DFT results

| Crystal | Space group | Case | Method | Remark | Result |
|---|---|---|---|---|---|
| palladium adatom on free-standing single-layer 1T-ZrSe2 | - | - | r2SCAN+rVV10 + SOC | such values missed their lab check | E(2+/0) - E_VBM -0.70 eV; E_CBM - E(2+/0) 1.39 eV; charge-state transition energy E(+2/0) on the absolute vacuum scale -6.53 eV |
| HfSiO4 | I41/amd | Bi on Hf's site, net spin 1 μB at charge 0 and 0 μB at charge -1 | DFT-r2SCAN | this method missed its lab check | E(0/-) - E_VBM 1.41 eV; E_CBM - E(0/-) 4.59 eV |
| cubic diamond (C) | - | Be(C)–Mg(C), energetically preferred configuration in each charge state | DFT-r2SCAN | - | E(0/-) - E_VBM 1.83 eV; pressure derivative of the (0/-1) level position above the valence-band maximum 2 meV/GPa; ∂(E_CBM − ε(0/-1))/∂P 4 meV/GPa |
| alpha-quartz GeO2 | - | S(O), spin-polarized, total moment 0 μB at charge state +2 and 1 μB at charge state +1, not the lowest-energy structure but a metastable one at charge state +1 | DFT-HSE06 | it has rearranged away from the named sites; the same atoms are lower as another defect | E(2+/+) - E_VBM 3.05 eV; E_CBM - E(2+/+) 2.53 eV |